First-principles data

crystal  space group  system  expt.  theory  remark  result
VNiGe  Pnma  -  -  r²SCAN  -  B0 156 GPa
CdZnTe2  I-42d  -  -  HSE  -  calculated minimum direct band gap 1.88 eV; calculated Eg (with SOC) 1.59 eV
Tm2PbTe  R-3m, rhombohedral  -  -  r²SCAN+rVV10  -  enthalpy of formation -1.10 eV atom⁻¹
Zr2AuSb3  P-4m2  (112) surface  -  r²SCAN  -  surface energy γ 1.01 J/m2
CdAs2 (cadmium diarsenide)  P21/c, monoclinic  -  -  r²SCAN+rVV10  -  volume 27.0 Å³ per atom
HgGa4Sb4Te  R3m, rhombohedral  -  -  r²SCAN  -  volume 30.0 Å³ per atom
alpha-antimony telluride  -  -  -  optB86b-vdW  -  vacuum potential step across an isolated monolayer 0.00 eV
Mn3Co4Ga  I4/mmm, tetragonal  -  -  r²SCAN  -  minimum swap energy ΔE_swap over pairs of unlike atoms -0.44 eV
Hf5TaN6  C2/m, monoclinic  -  -  r²SCAN  -  net spin moment 0.00 μ_B/atom
Mg3Au6In  P21/m, monoclinic  (10-2) surface  -  r²SCAN  -  E_vac − EF 4.46 eV
EuAg4Ga  P-6m2, hexagonal  -  -  r²SCAN  -  shear elastic modulus 25 GPa; elastic modulus 68 GPa
Gd2Zn6Ge3  P-62m  (20-21) surface  -  r²SCAN  -  surface energy γ 1.11 J/m2
LiTaTeO6  R3, rhombohedral  -  -  r²SCAN  -  volume 11.3 Å³ per atom
HfNbC2  R-3m, rhombohedral  -  -  r²SCAN+rVV10  -  net spin moment 0.00 μ_B/atom
Ti5ON4  Immm  (105) surface  -  r²SCAN  -  E_vac − EF 2.66 eV
Ba2CuO2Cl  R-3m, rhombohedral  -  -  r²SCAN  -  hole polaron level above the VBM 1.11 eV; EST (hole) 0.49 eV
Zn5Al2S8  I-4m2, tetragonal  hydrogen in an interstitial position  -  the study of a defect in DD-RSH-CAM (with r²SCAN's lattice and size correction)  -  DD-RSH-CAM acceptor transition level of the defect relative to the valence band maximum 2.77 eV; DD-RSH-CAM depth of the defect's deepest level from the nearer band edge 1.47 eV; DD-RSH-CAM donor level of Hi below the conduction band minimum 1.47 eV; formation energy of interstitial H⁺ with the Fermi level at the valence band maximum (DD-RSH-CAM, H2 gas reference) -0.99 eV
HfP2  Pnma  -  -  r²SCAN  -  enthalpy of formation -1.01 eV atom⁻¹
CaGeO3  I41/a  -  -  G0W0 with the Bethe-Salpeter equation (from r²SCAN)  estimated for the indirect exciton, with the direct one at 5.27 eV  calculated optical energy gap from BSE on top of G0W0 5.17 eV
Ba5Sb2O2  C2/m, monoclinic  -  -  r²SCAN  -  net spin moment 0.00 μ_B/atom
ZnSiO3 (zinc metasilicate)  Cmme, orthorhombic  -  ZnSiO3 (amorphous): density 3.86 g/cm³ (glass)  HSE  -  calculated minimum direct band gap 5.82 eV; density ρ 3.35 g/cm^3; energy above the convex hull of competing phases 32 meV per atom
Li2ZrN2 (lithium zirconium nitride)  P-3m1, trigonal  -  -  r²SCAN  -  density ρ 4.38 g/cm^3; cohesive energy 5.00 eV atom⁻¹
Ga8O5(BO4)(BO3)3  Cm, monoclinic  -  -  r²SCAN  -  B0 145 GPa
Mg8Hg16Cd7GeS32  I-42m, tetragonal  -  -  HSEsol  -  volume 24.3 Å³ per atom
NpCuGe  P63/mmc, hexagonal  -  -  r²SCAN  -  density ρ 10.32 g/cm^3; energy above the convex hull of competing phases -59 meV per atom; cohesive energy 4.59 eV atom⁻¹; N(EF) 0.28 per eV per atom
Li2Ga2GeS6  Fdd2, orthorhombic  -  -  r²SCAN  -  net spin moment 0.00 μ_B/atom
SrSc2O4 (strontium scandate)  Cmcm, orthorhombic  -  -  r²SCAN  -  equilibrium crystal shape (ECS) elongation 1.33; flatness of the minimum-surface-energy crystal shape 1.09; Wulff area fraction of the main facet family 56 %; weighted surface energy of the Wulff shape 1.08 J/m2; formation energy of a 5-nanometer particle -3.499 eV atom⁻¹; Wulff crystal sphericity 0.869
Ti4GeN2  Cmcm, orthorhombic  aluminum in an interstitial position  -  r²SCAN  with one N atom pushed out of its site, with the framework broken  Al binding energy (one added atom) -5.24 eV
TiPtZn2  F-43m, cubic  neutral zinc vacancy, Zn-rich regime  -  r²SCAN  -  E_f 0.33 eV
bilayer Ruddlesden–Popper La327  Cmcm, orthorhombic  -  -  r²SCAN  -  net spin moment 0.00 μ_B/atom
Rh4AlGe3  R3  -  -  r²SCAN  -  enthalpy of formation -0.63 eV atom⁻¹
alpha-quartz silica  -  silver in an interstitial position  -  the study of a defect (r²SCAN, against HSE06's band edges)  -  defect formation energy for a midgap Fermi level, minimized over the allowed atomic chemical potentials 2.75 eV; formation energy of interstitial Ag at mid-gap, referenced to elemental Ag 2.75 eV